We ran HSE06 ΔSCF on r²SCAN+rVV10 geometries on a surface F atom (bonded to 2 Hf; 2.6 Å below the adsorbate-free surface's top heavy atom; one of 3 alike) beside intact adsorbed Sn(NMe2)4 on fluorinated monoclinic HfO2(-111) surface (18.3 F/nm²) (adsorbed at a surface density of 0.76 × 10¹⁴ per cm²) (remark: its lab check passed, but had no case like this; the surface is metastable, as it has a lower form; a bond of the surface opens) and found that its core-level F 1s binding energy (from the vacuum level of the adsorbate-free surface, calibrated to one measured line) is 692.55 eV.